Simulation summary

Formula & Case & Method & Remark & Initial-state In 1s core-level binding energy shift relative to the In average in the defect-free film [eV] & Initial-state ΔBE(In 1s) vs. the same atom without the defect [eV] \\
\hline
amorphous In-Ga oxide (In:Ga = 2:1) & In atom (bonded to 5 O; 3.00 Å from the defect) at interstitial H (charge -1; as a hydroxyl; nearest metals Ga at 2.4 Å, In at 2.5 Å, In at 2.7 Å, In at 2.9 Å and In at 3.0 Å) & r²SCAN & not checked against measurements; a learned potential made the glass; the structure isn't a minimum in HSE06; it may ionize in a larger cell; metals trap two of the electrons, and in HSE06 such forms are almost never as stable as charge +1; without the cell's charged background, about 0.2 eV higher per unit of positive charge; with the core hole its sign may differ & 0.29 & 0.21 \\
amorphous In-Zn-O with In:Zn = 2:1 & In atom (with a share of the trapped electrons; neighbours O at 2.07, 2.14 and 2.22 Å; nearest metal Zn at 2.58 Å; 1.84 Å from the defect) at an O vacancy (charge 0; the missing O was bonded to 3 In and 1 Zn; nearest metals Zn at 1.8 Å, In at 1.8 Å, In at 2.5 Å, In at 2.7 Å and Zn at 3.8 Å) & r²SCAN & not checked against measurements; a learned potential made the glass; with the core hole its sign may differ & -0.01 & 0.09 \\